r2SCAN predicts that CaO (Fm-3m, #225) (under uniaxial tension along [111], all other stress components relaxed) has a strain energy at 1% tensile strain of 0.8 meV atom⁻¹, a strain energy at 2.5% tensile strain of 5.3 meV atom⁻¹, a strain energy at 5% tensile strain of 21.2 meV atom⁻¹, a strain energy at 7.5% tensile strain of 47.9 meV atom⁻¹, a strain energy at 10% tensile strain of 85.4 meV atom⁻¹ and a strain energy at 12.5% tensile strain of 133.2 meV atom⁻¹. r2SCAN ΔSCF on r2SCAN+rVV10 geometries predicts that a W atom (in Cl3W; bonded to 3 Cl, and to 4 Si of the surface) of reacted WCl5 (split into Cl3W (on Si) and 2 × Cl (on Si)) on bare Si(100), with buckled dimers (p(2×2)) (coverage 0.85 per nm²) (remark: not checked against measurements; other products may be lower; about the mean of a spin-split line; less sure for a transition metal in a compound) has an initial-state term of ΔEB(W 4f7/2) relative to W attached to 6 F in WF6 gas of -4.56 eV. r2SCAN gives Nb migration by the interstitial mechanism in MoSi2 (I4/mmm) (remark: not checked against measurements; may not be converged with the cell's size) a transition-state solution energy of Nb, highest saddle, vs. elemental bulk Nb of 8.77 eV. r2SCAN predicts that a complex of an yttrium-on-hafnium substitution and a silicon-on-hafnium substitution in monoclinic HfO2 (charge -1, atom: Si with 4 O at 1.64 to 1.71 Å, part of the defect) has a ground-state Bader charge of Si of 3.15 e. LDA + Kubo-Greenwood on PBEsol geometries gives randomly distributed substitutional B on N sites in NTi (Fm-3m, #225) (2.9 defects per 100 lattice sites, i.e. 6% of the N sublattice, static lattice, directionally averaged) a residual electrical resistivity of 5.6 μΩ·cm and a concentration-normalised residual resistivity of the defects of 1.9 μΩ cm per % of sites. r2SCAN on HSE06 geometries gives boron on the nitrogen site in BN (F-43m, #216) (charge +1, spin 1/2, about Cs symmetry, nucleus: B with 4 N at 1.55 to 1.59 Å, 3.85 Å from the atom with the most spin) (remark: the ground state is unsure) a boron-11 quadrupole coupling constant (QCC) of 0.53 MHz and a local spin population from Voronoi analysis of 0.015 electrons. detailed balance with unit sticking on rev-vdW-DF2 predicts that chd adsorbed on Al/Ru-terminated RuAl(110) (chd: 1,3-cyclohexadiene) (remark: this method missed its lab check on binding energies) has a base-10 logarithm of the desorption rate constant in s⁻¹ at 200 °C of -4.4, a base-10 logarithm of the desorption rate constant in s⁻¹ at 300 °C of -0.5 and a base-10 logarithm of the desorption rate constant in s⁻¹ at 400 °C of 2.1. r2SCAN predicts that an In atom (bonded to 5 O; to 6 O without the defect; 2.77 Å from the defect) at interstitial H (charge -1; as a hydroxyl; nearest metals In at 2.6 Å, In at 2.7 Å, In at 2.7 Å, In at 2.8 Å and In at 2.9 Å) in non-crystalline In2O3 (remark: such values missed their lab check, which had only other elements; a learned potential made the glass; it may ionize in a larger cell; metals trap two of the electrons, and in HSE06 such forms are almost never as stable as charge +1; includes a lasting rearrangement of the glass) has a ¹¹⁵In quadrupolar coupling constant C_Q of -159 MHz and an asymmetry ηQ of the quadrupole coupling tensor of 0.88. r2SCAN ΔSCF on HSE06 geometries predicts that an O atom (bonded to 1 Al at 1.99 Å and 3 Ga at 2.02 to 2.06 Å; 2.6 Å from the defect's centre; 1.2 Å into the β-Ga2O3 from the interface) at an O vacancy (charge 0; 3.1 Å into the β-Ga2O3 from the interface) in a stack of β-Ga2O3(-201) capped with amorphous Al2O3 (remark: atoms' shifts narrowly missed their lab check; one small model of the interface; the glass has partly ordered) has a ΔBE (O 1s, same atom, with defect minus without) of 0.14 eV. r2SCAN+rVV10 predicts that a C atom (in C7H6O; bonded to H and 2 C; one of 5 alike) of reacted benzaldehyde (turned into C8H9O (with CH3 from the slab, on Si)) on amorphous SiO2 slab with 2.1 –OSiMe3/nm² and 2.1 OH/nm² on its surface (at a coverage of 0.69/nm²) (remark: one small patch, and a learned potential made the glass; the surface is metastable, as it has a lower form; other products may be lower) has a C–H bond length of 1.08 angstrom, a length of the C–C bond of 1.39 angstrom and a height z (z = 0 at the top heavy atom of the adsorbate-free surface) of 0.0 angstrom. r2SCAN+rVV10 predicts that the etch reaction YF3(s) + HBr(g) → YF2Br(g) + HF(g) of crystalline YF3 (Pnma) has an overall reaction energy, normalized per atom removed of 4.75 eV. PBEsol ΔSCF on r2SCAN+rVV10 geometries predicts that an Al atom (in AlClHO; bonded to O and Cl, and to 2 O of the surface) of the adsorbed product of the step O-AlMeCl* + H2O → O-AlCl(OH)* + CH4 (earlier: AlMe2Cl monomer binds at O-H and loses Me as CH4) on hexagonal La2O3(0001) hydroxylated to 10.0 OH groups/nm² (at a coverage of 0.83/nm²) (remark: its lab check passed, but had no case like this; one of several forms of this termination; the surface is metastable, as it has a lower form; its calibration, in a metal, may not carry over; the product may have lower forms; a little less sure, as it converged slowly) has an EB(Al 2p3/2) (adsorbate-free surface E_vac = 0, calibrated to one experimental line) of 77.28 eV. RPBE on r2SCAN geometries predicts that a gold-on-nitrogen substitution in N5Ta4 (I4/m, #87) (most favorable crystallographically distinct site) (remark: not checked against measurements) has a heat of solution of gold (references: bulk Au, N2) of 4.66 eV. optB86b-vdW predicts that a parallel bilayer of GaSe-type AlSe on GaSe midway between AbbA BccB and AbbA CaaC stacking (sites labeled bottom to top, uppercase for anions and lowercase for cations, strained to the same lattice parameter) (remark: not checked against measurements; sensitive to the choice of valence shells) has a relative stacking energy (AbbA BccB set to zero) of 13.67 meV per unit cell and an interlayer spacing d (between the facing atomic planes) of 3.362 angstrom. harmonic transition-state theory on RPBE//rev-vdW-DF2 predicts that the reaction SiN(CH3)2* → N(CH3)2* + Si* on Sc/Si-terminated ScSi(010) (axes c < a < b) has a log10 kf(200 °C) in s⁻¹ of 11.0, a log10 kf(300 °C) in s⁻¹ of 11.4, a log10 kf(400 °C) in s⁻¹ of 11.7 and a log10(k_rev/s⁻¹) at 300 °C, per site at unit coverages of 5.3. r2SCAN predicts that an O atom (bonded to 2 In and 1 Ga; 3.50 Å from the defect) at interstitial H (charge +1; as a hydroxyl; nearest metals Ga at 2.5 Å, Ga at 2.5 Å, Zn at 2.9 Å, In at 3.0 Å and In at 4.0 Å) in amorphous In-Ga-Zn oxide (In:Ga:Zn = 1:2:1) (remark: such values missed their lab check; a learned potential made the glass; includes a lasting rearrangement of the glass) has a nuclear quadrupole coupling constant C_Q of ¹⁷O of 5.67 MHz and an asymmetry ηQ of the quadrupole coupling tensor of 0.25. r2SCAN gives vanadium (V, which isn't a vacancy) on Zr's site in monoclinic ZrO2 (P21/c) (net spin 0 μB at charge +1 and 1 μB at charge 0) (remark: such energies were too low in their lab check) a vertical optical emission energy, conduction band to defect, charge +1 before capture of 1.55 eV and a vertical photoionization energy for electron emission from charge state 0 of 3.52 eV. binary-encounter-Bethe (BEB) theory on Hartree-Fock orbitals with an ωB97M-V threshold gives gaseous GaCl(NH2)2 (name: diamidochlorogallium) (remark: this method missed its lab check) a maximum total electron-impact ionization cross section of 10.8 Å². r2SCAN on HSE06 geometries predicts that a complex of a hydrogen interstitial defect and a boron-on-silicon substitution in zircon-type HfO4Si (charge -1, spin 1/2, about C1 symmetry, nucleus: O with 1 Si at 1.65 Å and 2 Hf at 2.10 to 2.12 Å, 2.61 Å from the atom with the most spin) (remark: this charge is never the stable one; in a test radical the isotropic part was over 25% off the all-electron value) has an isotropic ¹⁷O HFCC of -66.9 MHz and a ¹⁷O dipolar hyperfine coupling T (A∥ = a_iso + 2T) of -8.17 MHz. LAK on r2SCAN geometries predicts that an In atom (bonded to 5 O; to 6 O without the defect; 3.99 Å from the defect) at interstitial H (charge -1; as H on metal; nearest metals Ga at 1.6 Å, In at 1.9 Å, Ga at 2.9 Å, Ga at 3.3 Å and In at 3.6 Å) in amorphous In-Ga-O with In:Ga = 1:2 (remark: such values missed their lab check, which had only other elements; a learned potential made the glass; usually not the lowest form at this charge) has a ¹¹⁵In quadrupolar coupling constant C_Q of 160 MHz. RPBE on r2SCAN geometries predicts that Fe on Rh's site in RhSi (Pnma) (remark: not checked against measurements) has a dissolution energy of Fe with elemental bulk Fe and Rh as reference states of 1.21 eV. HSE06 ΔSCF on r2SCAN+rVV10 geometries gives a C atom (bonded to H and 2 C; C-C 1.38 to 1.48 Å) of intact adsorbed Pt(MeCp)Me3 on bare Ge(100), with buckled dimers (p(2×2)) (coverage 0.78 per nm²) (remark: not checked against measurements; partly dissociated, with a bond stretched by over 18%; at best metastable, as a reacted form is lower; less sure, as electrons probably drifted into a level that the hole pulls down) a core-level C 1s binding-energy shift (relative to C bonded to H, 2 C and Pt in gaseous Pt(MeCp)Me3, 1.41, 1.43 and 2.33 Å from its heavy neighbours) of -1.01 eV. rev-vdW-DF2 gives the reaction Al(CH3CH(CH2)CH3)2(acac)* → Al(CH3CH(CH2)CH3)(acac)* + CH3CH(CH2)CH3* on Al/Cu-terminated θ-CuAl2(101) (acac: acetylacetonate) (remark: this method puts whole depositions too far uphill) a reaction energy with each species adsorbed separately of -0.73 eV. HSE06 on r2SCAN geometries predicts that an extra Tl atom in fluorosilicate glass (SiOF) with 7% F (charge +1, Fermi level at mid-gap, mean over cells' lowest sites) (remark: not checked against measurements; the glass is a bond-switching model) has an E_sol (ref. free Tl atom) of -2.34 eV. optB88-vdW on rev-vdW-DF2 geometries gives an ordered monolayer of the phosphonic acid C10H6F17O3P (R-PO(OH)2 → RPO3H* + ½ H2, R = 1H,1H,2H,2H-perfluorodecyl) on clean ruthenium (0001) surface (surface density 2.65 molecules per nm², 1 in each cell) (remark: this kind of calculation missed its lab check; such changes were mostly too negative; noisy by about 0.05 eV) a WF shift vs. uncoated substrate of -1.36 eV. optB88-vdW//rev-vdW-DF2 predicts that SiHN(CH3)2* → SiN(CH3)2* + H* on the Ni/Si-terminated NiSi(010) surface (lattice parameters b < a < c) (remark: not checked against measurements) has a reaction energy with each species adsorbed separately of 0.01 eV. DD-PBE0 on HSE06 geometries predicts that a platinum-on-hafnium substitution in ordered Hf0.5Zr0.5O2 (Pc, #7) (polar orthorhombic phase, Hf and Zr in alternate (001) planes, charge -1, spin 1/2, about C1 symmetry, nucleus: O with 2 Zr at 1.99 to 2.09 Å and 1 Pt at 2.20 Å, 2.2 Å from the atom with the most spin) has an isotropic ¹⁷O HFCC of -93.7 MHz, a ¹⁷O dipolar hyperfine coupling T (A∥ = a_iso + 2T) of -32.4 MHz, an e²qQ/h for ¹⁷O of -4.13 MHz and a local spin population from Voronoi analysis of 0.197 electrons. ωB97M-V/SMD//B3LYP-D4 predicts that the third transition state in the aqueous cleavage of the Ti-O bond of Ti(OH)3-OTi(OH)3 (a cluster model of TiO2) by HF2⁻ with NH4⁺ (3 further explicit waters, etchant at 1 mol/L, its parts already together, a path on which the metal first binds the new group; at this point: H transfer) has a WBI(Ti–O_leaving) of 0.63, an intrinsic atomic orbital partial charge on the central titanium atom of 1.48 e and an IAO charge q(O) of the leaving atom of -0.85 e. r2SCAN+rVV10 predicts that rock-salt CaO with 4 Sr for Ca in 16 formula units (one quasi-random cell, stress-free) (remark: not checked against measurements) has a mixing energy relative to 0.75 rock-salt CaO + 0.25 rock-salt SrO of 53.6 meV per formula unit. r2SCAN+rVV10 with HSE06 band edges predicts that a zinc interstitial defect in stibnite S3Sb2 (Pnma, #62) (remark: a lower state may be missing) has a (0/2+) CTL above the VBM of 1.12 eV and a (0/2+) CTL below the CBM of 0.71 eV. B3LYP-D4/C-PCM predicts that the second transition state in the aqueous cleavage of the Si-C bond of SiF3-CH2F (a cluster model of a low-k film, as made or after a plasma) by acid hydrolysis with H3O⁺ (3 further explicit waters, etchant at 1 mol/L, associative path; at this point: 2 H transfers) has an interatomic distance r(Si-C) for the bond to the departing group of 1.883 angstrom and an imaginary frequency magnitude of 74 1/cm. optB86b-vdW gives a bilayer of α-In2Se3-type Ga2Te3 (fourfold side down) on α-In2Se3-type Ga2Te3 (fourfold side up) in AcBbA BaAcB stacking (stacking sequence read from the bottom up, capital letters denote anions) (remark: not checked against measurements; rough, as the gap is nearly or fully closed; a layer's own planes slip at some shifts, so it may keep its form only by symmetry; sensitive to the choice of valence shells) an interlayer spacing d (between the facing atomic planes) of 3.435 angstrom.